First-principles data

At the r2SCAN meta-GGA level, the Ti<sub>V</sub> defect in Cu3Au-type Pt<sub>3</sub>V (1 in every 8 substituted) shows a density of states within about 0.4 eV of the Fermi energy of 0.805 states/eV per atom, a DOS spin polarization near E<sub>F</sub> of 61.31 %, a total magnetization of the cell of 9.449 μB and a highest spin moment of any atom of 1.724 μB.